DFT results

Crystal, System, Functional, Remark, Result
reaction Ir(EtCp)(CO)2* → Ir(CO)2* + (EtCp)* on Ir(111), -, rev-vdW-DF2, "this method missed its lab check; an adsorbate's ring lies on the surface, and has nearly left its metal", activation barrier from the adsorbed reactant 0.39 eV
decomposition CH3OH* → CH3* + OH* at 2.3 (Cp) nm⁻² precoverage on Mo(110), lateral cell area: 1.75 nm², optB88-vdW//rev-vdW-DF2, the same calculation in rev-vdW-DF2 missed its lab check on clean surfaces' barriers, activation barrier from the adsorbed reactant 0.93 eV; reverse activation barrier from the separately adsorbed products 2.80 eV